Zr2GePTe2 in P-4m2 by r2SCAN+D3(BJ) => reflectance at 589 nm 41.50 %, refractive index at 589 nm 3.941, extinction coefficient at 589 nm 1.592, refractive index at 193 nm 1.550, extinction coefficient at 193 nm 2.332
FeNbO3 in R-3c by PBEsol => reflectance at 589 nm 20.98 %, refractive index at 589 nm 1.855, extinction coefficient at 589 nm 1.113, refractive index at 193 nm 1.940, extinction coefficient at 193 nm 1.205
CsCd4N2As in P4/mmm, on the lattice of CsZn4N2As by PBEsol => reflectance at 589 nm 39.04 %, refractive index at 589 nm 3.953, extinction coefficient at 589 nm 1.187, refractive index at 193 nm 1.444, extinction coefficient at 193 nm 1.743
stannite-type Cu2HgSnSe4, (001)-plane biaxial strain: +2%, cell clamped out of plane by PBEsol => reflectance at 589 nm 30.98 %, refractive index at 589 nm 2.892, extinction coefficient at 589 nm 1.270, refractive index at 193 nm 1.788, extinction coefficient at 193 nm 1.989
Ga5N2AsSb2 in I-4m2 by r²SCAN => reflectance at 589 nm 26.11 %, refractive index at 589 nm 2.760, extinction coefficient at 589 nm 0.896, refractive index at 193 nm 1.625, extinction coefficient at 193 nm 2.183
AuCu2AsSe4 in P-42m by r²SCAN => reflectance at 589 nm 41.89 %, refractive index at 589 nm 2.448, extinction coefficient at 589 nm 2.228, refractive index at 193 nm 2.010, extinction coefficient at 193 nm 1.962
AgCu2GaS4 in Pmn21 by PBEsol => reflectance at 589 nm 5.104 %, refractive index at 589 nm 1.477, extinction coefficient at 589 nm 0.300, refractive index at 193 nm 2.285, extinction coefficient at 193 nm 1.551
ζ′-Au5Sn, under +1.5% shear between [0001] and [1-100] by MS-PBEl => reflectance at 589 nm 68.92 %, refractive index at 589 nm 1.790, extinction coefficient at 589 nm 3.905, refractive index at 193 nm 1.615, extinction coefficient at 193 nm 1.736
TaCu in P4/mmm by AM05 => reflectance at 589 nm 50.89 %, refractive index at 589 nm 2.662, extinction coefficient at 589 nm 2.876, refractive index at 193 nm 1.684, extinction coefficient at 193 nm 2.166
Pb2Zn2SeTe3 in P-4m2, P = 6 GPa by PBEsol => reflectance at 589 nm 44.76 %, refractive index at 589 nm 3.981, extinction coefficient at 589 nm 2.005, refractive index at 193 nm 1.298, extinction coefficient at 193 nm 2.146
Ga4SbBi3 in P-43m by SCAN => reflectance at 589 nm 41.85 %, extinction coefficient at 589 nm 1.996, refractive index at 193 nm 0.704, extinction coefficient at 193 nm 2.132
Au4Ge in P4/nbm by rMS-RPBEl => reflectance at 589 nm 70.84 %, refractive index at 589 nm 2.432, extinction coefficient at 589 nm 4.646, refractive index at 193 nm 1.350, extinction coefficient at 193 nm 1.828
SnC6Si in Amm2, ε_[010] = -1%, uniaxial by rev-vdW-DF2 (remark: doubtful: the k-mesh, or the interpolation on it, may be too coarse) => reflectance at 589 nm 20.21 %, refractive index at 589 nm 2.222, extinction coefficient at 589 nm 0.871
β-mercury sulfide, ε_[110] = +1.2%, uniaxial by PBEsol => reflectance at 589 nm 30.28 %, refractive index at 589 nm 3.159, extinction coefficient at 589 nm 0.908, refractive index at 193 nm 2.088, extinction coefficient at 193 nm 1.231; vs measured: unstrained HgS (F-43m): refractive index = 3.37 (at 589 nm, 4-coordinate polymorph)
CuVO3 in Im-3, (111) in-plane biaxial strain of +0.8% by PBEsol => reflectance at 589 nm 28.22 %, refractive index at 589 nm 1.660, extinction coefficient at 589 nm 1.475, refractive index at 193 nm 1.801, extinction coefficient at 193 nm 1.048
InSc2AlO5 in P3m1 by rev-vdW-DF2 => reflectance at 589 nm 9.919 %, refractive index at 589 nm 1.511, extinction coefficient at 589 nm 0.636, refractive index at 193 nm 2.058, extinction coefficient at 193 nm 1.450
MgHfYAg in P4mm by r²SCAN => reflectance at 589 nm 59.65 %, refractive index at 589 nm 2.645, extinction coefficient at 589 nm 3.597, refractive index at 193 nm 1.115, extinction coefficient at 193 nm 1.663
TiMn4Al in F-43m by LDA => reflectance at 589 nm 70.21 %, refractive index at 589 nm 3.243, extinction coefficient at 589 nm 5.054, refractive index at 193 nm 1.092, extinction coefficient at 193 nm 2.175
Sc4FePd in P4/mmm, constrained to the Sc4FeCo lattice by r²SCAN => reflectance at 589 nm 51.13 %, refractive index at 589 nm 2.468, extinction coefficient at 589 nm 2.859, refractive index at 193 nm 1.095, extinction coefficient at 193 nm 2.127
SrAu2GeO4 in I222 by revPBE0 => reflectance at 589 nm 16.14 %, refractive index at 589 nm 2.343, extinction coefficient at 589 nm 0.000, refractive index at 193 nm 2.042, extinction coefficient at 193 nm 1.019
LiMn2Rh3 in P4/mmm by r²SCAN => reflectance at 589 nm 59.67 %, refractive index at 589 nm 2.387, extinction coefficient at 589 nm 3.493, refractive index at 193 nm 0.868, extinction coefficient at 193 nm 2.030
Ti3Pb in Pm-3m by PBEsol (remark: doubtful: two programs disagree under PBEsol) => reflectance at 589 nm 62.70 %, refractive index at 589 nm 2.896, extinction coefficient at 589 nm 3.984, refractive index at 193 nm 1.390
GeCl3 in R-3, P = 3 GPa by PBEsol0 (remark: doubtful: the result may owe much to the strain of another method's geometry) => reflectance at 589 nm 8.845 %, refractive index at 589 nm 1.847, refractive index at 193 nm 2.168, extinction coefficient at 193 nm 0.300
CaMgCu2Sb2 in P-3m1 by r²SCAN => reflectance at 589 nm 48.21 %, refractive index at 589 nm 4.807, extinction coefficient at 589 nm 1.845, refractive index at 193 nm 1.259, extinction coefficient at 193 nm 2.179